Calculated properties

Calculations on Sb diffusing by the vacancy mechanism in Ti₃SiC₂ in P6₃/mmc (substitutional on the Si site, paired with V_Si) with r²SCAN yield a Bader charge on Sb at the saddle point of -1.12 e, a μ(Sb) at the transition state of 0.03 μB, a defect relaxation volume in the saddle-point configuration of 9.6 Å³, a minimum Sb-Ti distance at the transition state of 2.57 Å, a minimum Sb-Si distance at the transition state of 2.62 Å and a minimum Sb-C distance at the transition state of 3.24 Å.